Calculations on Ti2TaMoC3 (P-1) (P-1 order with 60% unlike pairs) with r2SCAN yield a volume of 11.8 Å3/atom. With TM, we obtain for tetragonal AlSiTaO6 (P42nm) a hole conductivity effective mass (directional harmonic mean) of 1.694 mₑ. Calculations on tetragonal Ca2Au5Al2 (P4/mmm) with PET-OMAD-S (machine-learned potential) yield an elastic stiffness coefficient c44 of 8.07 GPa, a νH of 0.442, a speed of sound (longitudinal, polycrystalline) of 2.998 km s⁻¹, an isotropic aggregate VS of 0.964 km s⁻¹ and a Debye temperature from elastic constants of 120.7 K. Calculations on orthorhombic CoNi3Si4 (Pmc21) (-4.5% biaxial strain in the (001) plane) with GFN1-xTB (tight binding) (remark: doubtful: it relaxed to a cell whose proportions differ from the given one's by over 8%) yield a volume of 12.7 Å3/atom. With PET-OMat-S (machine-learned potential), we obtain for B2 CuTi (Pm-3m) a Voigt–Reuss–Hill shear modulus of 36.82 GPa, a Young's modulus (Voigt–Reuss–Hill average) of 100.4 GPa, an elastic stiffness coefficient c11 of 143.7 GPa, an elastic stiffness coefficient c12 of 113.0 GPa, an elastic stiffness coefficient c44 of 65.20 GPa and a νH of 0.364. Experiment gives CuTi (amorphous) a Young's modulus of 98.6 GPa (metallic glass) and a Poisson's ratio of 0.36 (293 K). Calculations on tetragonal LiCdBN2 (I-4m2) with RPA@r2SCAN yield an E_form of -0.46 eV per atom. Calculations on tetragonal Ti3Au5 (P4/mmm) with SevenNet-0 (machine-learned potential) yield an E_form of -0.44 eV per atom. Calculations on rhombohedral ordered Si0.125Ge0.875P2 (R-3) with r2SCAN yield a density of states within about 0.4 eV of the Fermi energy of 0.212 states/eV per atom. With r2SCAN, we obtain for rhombohedral Mo2Hf2C3 (R3m) an E_form of -0.54 eV per atom. Calculations on orthorhombic Ti3Ga4 (Immm) with PBEsol yield an E_form of -0.44 eV per atom. With PBEsol, we obtain for orthorhombic Pd2PtFe5 (Cmmm) a calculated energy gap of 0.00 eV. With HSE06, we obtain for orthorhombic In2GaAlN4 (Amm2) a calculated lowest direct band-gap energy E_dir of 1.880 eV and a median energy of optical excitations of 8.074 eV.